NbMo₃O₈, free-standing 2D crystal
functional: MACE-MPA-0 (machine-learned potential)
remark: doubtful: the cell and its end members may not have kept one structure
alloy formation energy referenced to the corresponding MoO₂ and NbO₂ sheets: 6.619 meV per atom

NbMoO₄, free-standing 2D crystal
functional: optB88-vdW
remark: doubtful: the cell and its end members may not have kept one structure
alloy formation energy referenced to the corresponding MoO₂ and NbO₂ sheets: -2.223 meV per atom

Nb₃MoO₈, free-standing 2D crystal
functional: PBEsol
remark: doubtful: the cell and its end members may not have kept one structure
alloy formation energy referenced to the corresponding MoO₂ and NbO₂ sheets: 3.929 meV per atom